[r2SCAN+rVV10] Na(110) bonded to Hf-terminated SrHfO3(101) (orthorhombic perovskite type) (remark: this method failed a lab check: a work of adhesion's change between two substrates): interfacial cleavage energy = 0.820 J/m², work of adhesion (capped at twice the metal surface energy) = 0.526 J/m², θc = 0 deg
[HSE06 with spin–orbit coupling] Ge/Al0.8125Ga0.1875As0.8125Sb0.1875 interface, pseudomorphic on GaAs(110): valence-band offset (Ge minus Al0.8125Ga0.1875As0.8125Sb0.1875) = 0.750 eV, theoretical Eg(Ge) = 0.711 eV, theoretical Eg(Al0.8125Ga0.1875As0.8125Sb0.1875) = 1.48 eV
[r2SCAN+rVV10 with HSE06 band edges] CrN(100)/Pb2ZrTiO6(110) [perovskite (100)] interface: valence-band offset (CrN minus Pb2ZrTiO6) = 1.94 eV
[r2SCAN+rVV10] I4/mcm Cr5B3(101) on P-4m2 AlGaAs2(001) [zincblende (100)], fit 4: d_min (film–substrate) = 2.14 Å, interface dipole = 0.363 eV